First-principles data

Crystal & Symmetry & Case & lab value & Theory & Remark & Result \\
\hline
NiPdGeSi & #31 & (010) face, 11.4 Å film & - & DFT-PBE & - & density of states N(E) averaged over approximately E$_{F}$ ± 0.2 eV 0.540 states/eV per atom \\
LiBSiO$_{4}$ & #82 & substitutional zinc on the boron site, 1 in 5 & - & r2SCAN+rVV10 & - & net spin magnetic moment per cell 1 μB; max. atomic spin moment m$_{s}$ 0.138 μB \\
Sn3SeTe2 & C2/m & (010) surface, 13.1 Å film & - & DFT-r2SCAN & - & average nearest-neighbour interatomic distance 2.889 Å; film thickness (nucleus to nucleus) 11.42 Å; shortest nearest-neighbor distance 2.794 Å \\
rocksalt lutetium monoselenide & #225 & (110) face, 11.9 Å film & - & DFT-PBE & - & surface energy per unit area 0.79 J/m^2 \\
Al$_{6}$NbTi & #12 & (010) face, 9.6 Å film & - & DFT-PBEsol & - & density of states N(E) averaged over approximately E$_{F}$ ± 0.2 eV 0.609 states/eV per atom \\
WTiO$_{5}$ & #31 & (100) face, 3.8 Å film & - & DFT (LDA) & - & calculated bandgap 2.55 eV \\
Tl & - & (0001) film, about 14 Å thick & - & SCAN & - & density of states N(E) averaged over approximately E$_{F}$ ± 0.2 eV 0.498 states/eV per atom \\
InSbSeTe$_{2}$ & #160 & neutral antimony vacancy, 35-atom cell & - & PBE+D3(BJ) & - & average outward movement of the atoms coordinating the defect site 0.002 Å; displacement d$_{max}$ of the most displaced host atom 0.138 Å \\
Sn$_{8}$AuPd & #21 & - & - & DFT-PBEsol & - & incompressibility 65 GPa \\
LiRuGa2 & Fm-3m & (110) surface, 8.6 Å film & - & DFT-PBE & - & vacuum work function 4.19 eV \\
MoHfAs$_{2}$ & #44 & substitutional selenium on the arsenic site (next to 2 Hf and 4 Mo), 1 in 18 & - & DFT-PBE & doubtful: it includes the strain energy of another functional's geometry & energy of substitution 0.12 eV \\
ordered Si$_{0.5}$Ge$_{0.5}$ & #40 & (010) face, 5.5 Å film, hydrogen-capped & - & PBE0@PBE & - & calculated lowest direct bandgap 3.328 eV \\
diamond cubic silicon & #227 & (001) face, 8.2 Å film, hydrogen-capped & bulk Si (Fd-3m): band gap = 1.11 eV (300 K) & DFT-r2SCAN & - & calculated bandgap 1.71 eV \\
ordered Hf$_{0.8}$Ti$_{0.2}$Se$_{2}$ & #12 & - & - & PBE+D3(BJ) & - & formation enthalpy -1.28 eV/atom \\
fcc tin & - & (111) face, 11.2 Å film & Sn (I41/amd): work function = 4.38 eV (clean surface in vacuum) & DFT-r2SCAN & - & vacuum work function 4.24 eV \\
cubic Laves phase Mo$_{2}$Hf & - & - & - & DFT-r2SCAN & - & density of states N(E) averaged over approximately E$_{F}$ ± 0.4 eV 0.536 states/eV per atom \\